Simulation summary

| compound | space group | case | theory | remark | energy of formation [eV] |
|---|---|---|---|---|---|
| H3 Li1 O6 Se2 | Pc | neutral oxygen vacancy (VO) (site 4 of 6), 48-atom cell, μ_i = μ_i(pure element) | PBEsol | - | 2.96 |
| KH | Fm-3m | neutral H vacancy, 32-atom cell, K-rich | LDA | doubtful: it includes the strain energy of another functional's geometry | 0.61 |